According to r2SCAN+rVV10, RbCrP$_{2}$Se$_{4}$S$_{3}$ [C2, #5] has an energy above hull (E$_{hull}$) of 3 meV per atom, an atomization energy per atom of 3.49 eV atom⁻¹ and a ρ of 3.59 g/cc.
At the DFT-r2SCAN level, Li$_{2}$AcAlO$_{4}$ [I-42m, #121] shows a magnitude of the O quadrupole coupling constant of 0.576 MHz and a highest zero-field quadrupole resonance frequency of the O nuclei of 0.157 MHz.
At the DFT-r2SCAN level, La$_{3}$Mg$_{2}$Au$_{3}$In [Amm2, #38] shows a reflectance (λ = 450 nm) of 55 %, a reflectance (λ = 550 nm) of 61 %, a reflectance (λ = 633 nm) of 62 % and a reflectance (λ = 650 nm) of 62 %.
At the DFT-r2SCAN level, Sc2NiAu [Fm-3m] shows an absorptive part of the interband relative permittivity at 3 eV of 6.5 and an absorptive part of the interband relative permittivity at 5 eV of 11.
At the DFT-r2SCAN level, Mg$_{4}$PtSn [C2/c, #15] shows an electric field gradient V$_{zz}$ at Sn of 9.73 ×10²¹ V/m² and an asymmetry parameter of the electric field gradient at Sn of 0.94.
According to DFT-r2SCAN, LaSc$_{2}$Fe [P4/mmm, #123] has a 5d-projected local density of states at the Fermi level per eV per lanthanum atom of 1.47, a 4f-projected local density of states at the Fermi level per eV per lanthanum atom of 0.18, a 3d-projected local density of states at the Fermi level per eV per scandium atom of 0.71 and a 3d-projected local density of states at the Fermi level per eV per iron atom of 1.41.
According to r2SCAN+rVV10, Rb$_{2}$PbO$_{2}$ [P-1, #2] has a shortest Pb–O distance of 2.11 Å and a shortest Rb–O distance of 2.77 Å.
According to DFT-r2SCAN, HfPt9In2 [P4/mmm] has an average imaginary part of the interband relative permittivity (800–2500 nm) of 30.
According to DFT-r2SCAN, Ca6NiN5 [P63/mcm] has an electric field gradient V$_{zz}$ at Ca of 4.19 ×10²¹ V/m², an asymmetry parameter of the electric field gradient at Ca of 0.18, a magnitude of the Ca quadrupole coupling constant of 4.14 MHz, a highest zero-field quadrupole resonance frequency of the Ca nuclei of 0.884 MHz, an electric field gradient V$_{zz}$ at Ni of -17.3 ×10²¹ V/m² and an asymmetry parameter of the electric field gradient at Ni of 0.47.
At the DFT-r2SCAN level, K$_{2}$Ga$_{2}$As$_{2}$O$_{7}$ [P-3m1, #164] shows a number of 3p electrons per potassium atom in filled states of 6.0, a band center ε_3p − E$_{VBM}$ of occupied K states of -11.79 eV, a number of 4s electrons per gallium atom in filled states of 0.5, a band center ε_4s − E$_{VBM}$ of occupied Ga states of -5.98 eV, a number of 4p electrons per gallium atom in filled states of 0.8 and a band center ε_4p − E$_{VBM}$ of occupied Ga states of -3.43 eV.
At the DFT-r2SCAN level, Mg4Ir2SnGe [P-6m2] shows a bulk modulus of 107 GPa.
According to DFT-r2SCAN, Pd$_{2}$Cu$_{2}$Au [C2/m, #12] has a rigidity modulus of 41.2 GPa, a modulus of elasticity of 114 GPa, a Poisson's ratio ν of 0.39, a ρ of 12.6 g/cc, a B of 168 GPa and a universal elastic anisotropy (A$_{U}$) of 3.2.
According to r2SCAN+rVV10, Ag$_{2}$CuTeSe$_{4}$ [I-4, #82] has an electric field gradient V$_{zz}$ at Cu of -2.12 ×10²¹ V/m², an asymmetry parameter of the electric field gradient at Cu of 0.00, a magnitude of the Cu quadrupole coupling constant of 11.3 MHz, a highest zero-field quadrupole resonance frequency of the Cu nuclei of 5.65 MHz, an electric field gradient V$_{zz}$ at Te of 2.59 ×10²¹ V/m² and an asymmetry parameter of the electric field gradient at Te of 0.00.
According to DFT-r2SCAN, Mg$_{6}$Zn$_{5}$ [C2/m, #12] has a D(E$_{F}$) of 0.31 per eV per atom.
According to DFT-r2SCAN, Pd$_{6}$SnSb$_{2}$ [P-62m, #189] has a bare Drude plasma energy of 4.91 eV, an unscreened plasma energy (minimum over polarisation directions) of 4.47 eV, a lowest plasmon frequency of 13.77 eV, a −Re(ε)/Im(ε) at a wavelength of 633 nm of 0.33, a fraction of incident sunlight absorbed by an opaque specimen of 39 % and a daylight transmittance of a 10 nm film of 30 %.
According to DFT-HSE06, Mg$_{2}$ScCr$_{3}$Se$_{8}$ [R-3m, #166] has a theoretical band-gap energy of 1.9 eV.